Simulation summary

crystal	system	theory	remark	core-level O 1s binding-energy shift (relative to O bonded to C and Ir in gaseous Ir(acac)3) [eV]
monoclinic HfO<sub>2</sub>(-111) hydroxylated to 2.3 bridged and 2.3 terminal OH groups/nm²	O atom (in C10H14IrO4; bonded to C and Ir, and to Hf of the surface) of the adsorbed product of the step O-H* + Ir(acac)3 → O-Ir(acac)2* + Hacac, adsorption density 0.76 nm⁻²	PBEsol ΔSCF on r2SCAN+rVV10 geometries	not checked against measurements; the product may have lower forms	0.67